DD-PBE0 on HSE06 geometries gives the (Si$_{Hf}$ + Li$_{i}$) complex in monoclinic HfO$_{2}$ [P2$_{1}$/c] (charge 0, spin 1/2, about C1 symmetry, nucleus: O with 1 Si at 1.64 Å and 2 Hf at 2.10 to 2.19 Å, 1.64 Å from the atom with the most spin) (remark: this charge is never the stable one) an a$_{iso}$(¹⁷O) of -55.6 MHz, a uniaxial hyperfine constant b of the oxygen-17 nucleus (A∥ = a + 2b) of -9.15 MHz, an eQV_zz/h at the ¹⁷O nucleus of -3.06 MHz and an integrated spin magnetization in the atom's Voronoi volume of 0.054 electrons.